clean Mo(110) surface versus an a-SiO2 surface with 4.1 OH groups per nm², initial uptake of MoCl5 after the inhibitor butyl(dimethylamino)dimethylsilane (100 Pa; a layer with a one-molecule gap in each cell wherever it stays), precursor supplied at 10 Pa by transition-state theory on rev-vdW-DF2//r2SCAN+rVV10 (no better than guessing on published processes) (remark: this method missed its lab check on sticking probabilities; first steps on ideal surfaces, not a film's selectivity; one patch of a glass that a learned potential made; the slab has a lower form; this approach missed its lab check on selectivity; uptake on Mo(110) is rough; uptake on SiO2 is rough) → orders of magnitude by which uptake on Mo(110) is faster than on SiO2 at 250 °C 5.9, orders of magnitude by which uptake on Mo(110) is faster than on SiO2 at 400 °C 5.7